First-principles data

| crystal | system | functional | remark | mean electrostatic potential at layer 2's atoms minus layer 1's (from the bottom) [mV] | mean electrostatic potential at layer 3's atoms minus layer 2's (from the bottom) [mV] | mean electrostatic potential at layer 4's atoms minus layer 3's (from the bottom) [mV] | mean electrostatic potential at layer 5's atoms minus layer 4's (from the bottom) [mV] | mean electrostatic potential at layer 6's atoms minus layer 5's (from the bottom) [mV] |
|---|---|---|---|---|---|---|---|---|
| a 6-layer stack of MoS2 in AbA BcB AbA CaC BcB CaC stacking | sites lettered from the bottom, anions in capitals | optB86b-vdW | not checked against measurements | -48.6 | 57.9 | 59.5 | 58.1 | -65.4 |